{"compound": "a-InGaZnO (In:Ga:Zn = 5:1:6)", "system": "O atom (neighbours Zn at 1.93 Å (which has 4 O), Zn at 1.95 Å (3 O), In at 2.06 Å (4 O); 3.0 Å from the defect) at an O vacancy holding one H (charge -1; as H on metal; the missing O was bonded to 1 In, 1 Ga and 1 Zn; nearest metals Ga at 1.8 Å, Zn at 2.1 Å, In at 2.7 Å, In at 3.0 Å and Zn at 3.0 Å)", "method": "r2SCAN ΔSCF", "remark": "not checked against measurements; a learned potential made the glass; it may ionize in a larger cell; metals trap two of the electrons, and in HSE06 such forms are almost never as stable as charge +1; includes a lasting rearrangement of the glass; without the cell's charged background, about 0.2 eV higher per unit of positive charge", "core-level O 1s binding-energy shift (relative to its element's mean in the defect-free film) [eV]": 0.16}